DFT results

With LAK on r²SCAN geometries, we obtain for a Zn atom (bonded to 4 O; to 5 O without the defect; 3.29 Å from the defect) at interstitial H (charge -1; as a hydroxyl; nearest metals Zn at 2.4 Å, Ga at 2.7 Å, In at 2.8 Å, In at 2.9 Å and Zn at 3.3 Å) in amorphous InGaZnO4 (a-InGaZnO4) (remark: such values missed their lab check; a learned potential made the glass; metals trap two of the electrons, and in HSE06 such forms are almost never as stable as charge +1; includes a lasting rearrangement of the glass) a ⁶⁷Zn quadrupolar coupling constant C_Q of 43.4 MHz.

Calculations on the band of the umbrella of CH3 bonded to N (4 modes per cell) at the reacting site after the step Hf(NEtMe)4 → Hf(NEtMe)3* + NEtMe* on bare α-quartz SiO2(0001), closed by siloxane bridges (1.4 nm² supercell) with r²SCAN+rVV10 (remark: not checked against measurements; the product may have lower forms) yield an absolute IR intensity A per cell (E-field perpendicular to the surface) of 1.9 km/mol.

Calculations on the complex formed by a missing Hf atom and a H interstitial defect in monoclinic HfO2 (charge state -1, 3-fold coordinated O site, C1 symmetry) with r2SCAN (remark: the structure may be metastable in r2SCAN; the structure changed as it relaxed) yield a length of the defect's H-O bond of 0.972 Å, a H···O distance from the defect H atom to the nearest acceptor it points toward of 2.232 Å, a d(O–O) at the defect of 1.469 Å and a net spin magnetic moment of 0 Bohr magnetons.